| Crystal | Space group | Theory | Mean bond length between the Sn site and its 4 nearest neighbours [Å] |
|---|---|---|---|
| SnSiO<sub>4</sub> | #5 | PBEsol | 1.950 |